Computed values

crystal; system; functional; remark; mean length of the stretching bonds [Å]
SiO₂(101) (α-cristobalite, 4.9 single silanols/nm²); "band of the Si-O stretch of OH bonded to Si (the lower in wavenumber of 2 such; one mode per cell) at the reacting site after the step O-H* + SiMe2(NMe2)2 → O-SiMe(NMe2)2* + CH4, cell area 1.6 nm²"; rev-vdW-DF2; the product may have lower forms; 1.646